First-principles data

Calculations on a (01-1) slab of triclinic (O2)PdF5 (P1) (terminated by F over F and O2Pd) with r²SCAN+rVV10 yield a work function of 9.0 eV.

Calculations on a (211) slab of orthorhombic DyCrB4 (Pbam) (terminated by DyCrB4 over DyCrB4) with DFT-r2SCAN yield a γ_surf of 2.6 J m-2.

Calculations on the (11-1) surface of CoPO3F·3H2O (P-1) (ending in 2 H over half a plane of O, half a plane of O and PO2FH2) with r²SCAN+U+rVV10 yield a Δz of surface H (positive away from the slab center) of 0.17 Å.

With r²SCAN+rVV10 with HSE06 band edges, we obtain for a sodium-site vacancy (V_Na) in cubic Cs2NaErCl6 (Fm-3m) (remark: further charges may be stable) a number of unpaired electrons per defect of charge +1 of 0.00, a number of unpaired electrons per defect of charge 0 of 1 and a number of unpaired electrons per defect of charge -1 of 0.00.